{"compound": "K2NaNb3O9", "space_group": "P3m1", "method": "DFT-PBE", "calculated largest E_g near the Fermi energy [eV]": 2.417, "calculated occupied-unoccupied gap [eV]": 2.417}